First-principles data

With HSE06, we obtain for tetragonal B2AsSb (P-4m2) (+2% biaxial strain in the (001) plane, other dimensions held) a calculated smallest direct gap of 1.480 eV.
Calculations on monoclinic SnSi2O6 (C2) with PBE0@PBE yield a calculated smallest direct gap of 6.209 eV.
Calculations on orthorhombic AlBN2 (Pmmn) (at 2 GPa) with PBE0@PBE yield a calculated smallest direct gap of 5.763 eV.
Calculations on tetragonal LaOBiSe2 (P4/nmm) (on the lattice of LaOBiS2) with r²SCAN+rVV10 yield a calculated smallest direct gap of 0.651 eV.
With GW (G₀W₀@PBE), we obtain for wurtzite LiF (P63mc) (+1% biaxial strain in the (11-20) plane) a calculated smallest direct gap of 11.98 eV. When unstrained LiF (NaCl structure, Fm-3m) is measured, the band gap is 13.6 eV.
Calculations on tetragonal tellurium(II) chloride (P4_2/mnm) with r²SCAN+D4 yield a calculated smallest direct gap of 1.108 eV.
Calculations on Sr2ZrSnO6 (P4/mmm) (at 6 GPa) with LAK yield a calculated smallest direct gap of 4.189 eV.
Calculations on tetragonal ordered Sn0.2Si0.3Ge0.5 (I-4m2) with HSE06 yield a calculated smallest direct gap of 0.685 eV.